Computed values

ordered Ga$_{0.5}$Al$_{0.5}$Sb (P-4m2) by G0W0@HSE06 => least direct gap by G0W0 from HSE06 1.48 eV, excess of the least direct gap over the band gap by G0W0 from HSE06 0.15 eV
Cd4Se3S (P-43m) by G0W0@HSE06 => least direct gap by G0W0 from HSE06 2.07 eV, excess of the least direct gap over the band gap by G0W0 from HSE06 0.00 eV
Zn4O3S (Pmn21) by G0W0@HSE06 => least direct gap by G0W0 from HSE06 3.42 eV, excess of the least direct gap over the band gap by G0W0 from HSE06 0.00 eV
α-NbO$_{2}$ by G0W0@HSE06 => least direct gap by G0W0 from HSE06 1.93 eV, excess of the least direct gap over the band gap by G0W0 from HSE06 0.15 eV
CuLa$_{4}$LiO$_{8}$ (Cmmm) by G0W0@HSE06 => least direct gap by G0W0 from HSE06 3.55 eV, excess of the least direct gap over the band gap by G0W0 from HSE06 0.13 eV
AlCNSi (Pmn2$_{1}$) by G0W0@HSE06 => least direct gap by G0W0 from HSE06 5.58 eV, excess of the least direct gap over the band gap by G0W0 from HSE06 0.80 eV
AgAlSSe (Cc) by G0W0@HSE06 => least direct gap by G0W0 from HSE06 3.21 eV, excess of the least direct gap over the band gap by G0W0 from HSE06 0.00 eV
ordered In$_{0.5}$Al$_{0.5}$Sb (P-4m2) by G0W0@HSE06 => least direct gap by G0W0 from HSE06 1.49 eV, excess of the least direct gap over the band gap by G0W0 from HSE06 0.00 eV